rhombohedral SrSnTi₂O₆ in R3, No. 146, at 4 GPa by DFT (PBEsol) (remark: doubtful) => conduction-band effective mass 3.77 mₑ
Mg2As2O7 in C2/m, on the lattice of Mg2Ta2O7 by hybrid DFT (HSE06) => conduction-band effective mass 0.38 mₑ
monoclinic GaBr₂I in C2/m, No. 12, at 4 GPa by r2SCAN+D3(BJ) (remark: doubtful) => conduction-band effective mass 1.33 mₑ
trigonal LaNiO₆Br in P312, No. 149 by r2SCAN+rVV10 (remark: not the ground state) => conduction-band effective mass 1.21 mₑ
tetragonal Al₂Sc₃Ga₂N₇ in I4mm, No. 107 by DFT (PBEsol) (remark: doubtful: the gap is so narrow that the bands may be inverted) => conduction-band effective mass 0.19 mₑ
alpha-CdP₂, +2% equibiaxial strain in (100) by GLLB-SC => conduction-band effective mass 0.59 mₑ
Be2Ag4SiGeS8 in Amm2 by DFT (PBEsol) => conduction-band effective mass 0.26 mₑ
monoclinic Ba₂GeS₃ in C2/c, No. 15 by SOGGA => conduction-band effective mass 0.60 mₑ